First-principles data

compound	space group	case	theory	remark	result
BaSb	Pnma	-	GGA-PBE	-	cell volume per atom 40.3 Å^3/atom
Cs2Hg3Te4	Pnma	-	HSE	-	computed E$_{gap}$ 1.40 eV
TlLuS$_2$	R3m	-	r2SCAN+rVV10	-	magnetization M 0.00 μ_B/atom
Cs$_2$MnCl$_6$	Fm$\bar{3}$m	-	r2SCAN+U+rVV10	-	bulk modulus B 16 GPa
HfIrSn	P-62c	-	GGA-PBE	-	cell volume per atom 19.2 Å^3/atom
ScCoSi	P$\bar{6}$2m	without spin polarization	r²SCAN	-	cell volume per atom 14.2 Å^3/atom
Li5Fe3O8	P2/m	-	r2SCAN+U	the magnetic order is undecided	largest atom-resolved magnetic moment 3.97 μ_B; saturation magnetization 1.09 T; magnitude of the spin polarization at the Fermi level 96 %; lowest energy among non-FM spin configurations, referenced to FM 4 meV per magnetic atom
trirutile LiNbWO$_6$	-	-	HSE	-	computed E$_{gap}$ 3.96 eV
CsAgWSe$_4$	I$\bar{4}$	-	HSEsol	-	cell volume per atom 30.4 Å^3/atom
LiScPb	F$\bar{4}$3m	-	r2SCANh	-	computed E$_g$^dir 1.59 eV; ρ 5.62 g cm⁻³
ZrCr$_2$H	C2/m	-	GGA-PBE	-	formation enthalpy -0.08 eV per atom
RbAlSb$_2$	P$\bar{4}$2$_1$m	-	r2SCAN+rVV10	-	ρ 3.78 g cm⁻³; formation energy with respect to competing phases 84 meV/atom; E$_{coh}$ 2.88 eV per atom
Ho$_3$NSe$_3$	C2/c	-	r²SCAN	-	cell volume per atom 23.9 Å^3/atom
manganese(III) sulphate (Mn$_2$(SO$_4$)$_3$)	P1	-	r2SCAN+U	the magnetic order is undecided	largest atom-resolved magnetic moment 3.42 μ_B; saturation magnetization 0.43 T; lowest energy among non-FM spin configurations, referenced to FM 0.0 meV per magnetic atom
Li4Co7O14	C2/m	-	r2SCAN+U	-	formation enthalpy -1.41 eV per atom
RbBi$_2$CuTe$_2$Se$_2$	Cmcm	-	r2SCAN+rVV10	-	computed E$_g$^dir 0.35 eV